DFT results

Within r2SCAN+U, Lu2CoRhO6 in P21/c, no. 14 is found to have a magnetic moment per atom of 0.00 μB/atom.
Li2PtAl in F-43m, no. 216 was studied in r2SCAN+rVV10, where its magnetic moment per atom equals 0.00 μB/atom.